First-principles data

With RPBE, we obtain for P on Se's site next to a vacancy of W in 2H-WSe2 in P63/mmc (2H polytype, at the measured lattice, charge -1, Cs symmetry) (remark: the ground state's spin is unsure) a phosphorus–selenium bond distance in the defect center of 2.350 Å.